DFT results

## CaIrP [P2$_{1}$3], Au$_{Ir}$ center, site fraction 1/8
AM05 results
mean density of states in a window of roughly ±0.4 eV centred on E$_{F}$: 0.316 states/eV per atom

## AlB2-type manganese diboride, Ge$_{Mn}$ center, site fraction 1/8
r2SCAN+rVV10 results
remark: not the ground state
mean density of states in a window of roughly ±0.4 eV centred on E$_{F}$: 0.357 states/eV per atom
spin polarization P close to the Fermi level: 48.77 %
total magnetization of the cell: 22.89 μ_B
highest spin moment of any atom: 3.499 μ_B

## Ti3Ir2Sn3 [P-62m], Nb substituting for Ti, 1 in 9
DFT (PBEsol) results
mean density of states in a window of roughly ±0.4 eV centred on E$_{F}$: 0.708 states/eV per atom

## NbIr$_{8}$ [I4/mmm], neutral V$_{Ir}$ center (next to 10 Ir and 2 Nb), supercell of 27 atoms
DFT (PBEsol) results
mean density of states in a window of roughly ±0.4 eV centred on E$_{F}$: 0.960 states/eV per atom

## MoAs (molybdenum monoarsenide) [P3m1], Si$_{As}$ center, site fraction 1/18
r2SCAN+SOC results
mean density of states in a window of roughly ±0.4 eV centred on E$_{F}$: 0.459 states/eV per atom

## AgCu$_{3}$ [P4/mmm]
DFT (PBEsol) results
mean density of states in a window of roughly ±0.4 eV centred on E$_{F}$: 0.294 states/eV per atom

## PdSn$_{5}$ [Fmmm], Ga$_{Sn}$ center (site 1 of 3), site fraction 1/20
DFT-LDA results
mean density of states in a window of roughly ±0.4 eV centred on E$_{F}$: 0.417 states/eV per atom

## Ba$_{2}$MgPtO$_{6}$ [Fm$\bar{3}$m], neutral V$_{Ba}$ center, supercell of 30 atoms
hybrid DFT (HSE06) results
mean density of states in a window of roughly ±0.4 eV centred on E$_{F}$: 0.551 states/eV per atom

## Mg$_{2}$YAu$_{2}$ [I4/mmm], Cu$_{Au}$ center, site fraction 1/10
hybrid DFT (HSE06) results
mean density of states in a window of roughly ±0.4 eV centred on E$_{F}$: 0.453 states/eV per atom

## TaCoNiSi$_{3}$ [R3m], In$_{Si}$ center (next to 3 Co and 1 Ni), site fraction 1/12
DFT (PBEsol) results
mean density of states in a window of roughly ±0.4 eV centred on E$_{F}$: 0.248 states/eV per atom

## rock-salt scandium monoselenide [Fm$\bar{3}$m], Re$_{Sc}$ center, doped with 12.5% rhenium
DFT-LDA results
mean density of states in a window of roughly ±0.4 eV centred on E$_{F}$: 0.499 states/eV per atom

## NbRu$_{3}$Si$_{2}$ [P4/mmm], Ni$_{Ru}$ center (13-fold site), site fraction 1/12
optB88-vdW results
mean density of states in a window of roughly ±0.4 eV centred on E$_{F}$: 0.499 states/eV per atom

## Ru3Co4Ge2Si2 [P3m1], Pt substituting for Ru (7-fold site), 1 in 9
DFT (PBEsol) results
mean density of states in a window of roughly ±0.4 eV centred on E$_{F}$: 0.977 states/eV per atom
spin polarization P close to the Fermi level: -11.50 %
highest spin moment of any atom: 1.325 μ_B

## ZrNbTe$_{4}$ [P$\bar{3}$m1], neutral H$_{i}$ center, supercell of 24 atoms
TM results
mean density of states in a window of roughly ±0.4 eV centred on E$_{F}$: 0.460 states/eV per atom

## Zr5C4O [C2/m], Si substituting for C (site 1 of 2), 1 in 12
optB86b-vdW results
mean density of states in a window of roughly ±0.4 eV centred on E$_{F}$: 0.301 states/eV per atom

## MoRu$_{5}$Co [P3m1], W$_{Mo}$ center (next to 3 Co, 6 Mo and 3 Ru), doped with 16.7% tungsten
DFT (PBEsol) results
mean density of states in a window of roughly ±0.4 eV centred on E$_{F}$: 0.971 states/eV per atom
spin polarization P close to the Fermi level: -0.36 %
highest spin moment of any atom: 1.151 μ_B

## Pd$_{3}$AuSn$_{2}$Sb$_{6}$ [R$\bar{3}$]
DFT (r2SCAN) results
mean density of states in a window of roughly ±0.4 eV centred on E$_{F}$: 0.420 states/eV per atom

## TiFeCo$_{4}$ [F$\bar{4}$3m], Ni$_{Co}$ center, site fraction 1/16
DFT (PBEsol) results
remark: doubtful
mean density of states in a window of roughly ±0.4 eV centred on E$_{F}$: 1.201 states/eV per atom
spin polarization P close to the Fermi level: -56.03 %
total magnetization of the cell: 28.22 μ_B
highest spin moment of any atom: 2.770 μ_B

## NbRhPtPd [I$\bar{4}$m2]
DFT-LDA results
mean density of states in a window of roughly ±0.4 eV centred on E$_{F}$: 0.700 states/eV per atom

## ZrIrAs [P31m], Si$_{As}$ center (next to 3 Ir and 6 Zr), site fraction 1/9
MS-B86bl results
remark: doubtful: the average over energy may be far from the value at the Fermi level itself, and can even change the other way
mean density of states in a window of roughly ±0.4 eV centred on E$_{F}$: 0.573 states/eV per atom

## Mo$_{2}$P$_{3}$ [P$\bar{6}$m2], As$_{P}$ center (6-fold site), site fraction 1/21
DFT (r2SCAN) results
mean density of states in a window of roughly ±0.4 eV centred on E$_{F}$: 0.202 states/eV per atom

## post-perovskite calcium iridate, Fe$_{Ir}$ center, site fraction 1/6
DFT (PBEsol) results
mean density of states in a window of roughly ±0.4 eV centred on E$_{F}$: 0.523 states/eV per atom
spin polarization P close to the Fermi level: -2.03 %
total magnetization of the cell: 2.98 μ_B
highest spin moment of any atom: 3.071 μ_B

## TiMo$_{3}$STe$_{7}$ [Pm], Cl$_{Te}$ center (site 1 of 7), site fraction 1/14
rVV10 results
mean density of states in a window of roughly ±0.4 eV centred on E$_{F}$: 0.603 states/eV per atom

## Nb4GaC2P [P-6m2], neutral C vacancy, 32-atom cell
DFT (PBEsol) results
mean density of states in a window of roughly ±0.4 eV centred on E$_{F}$: 0.419 states/eV per atom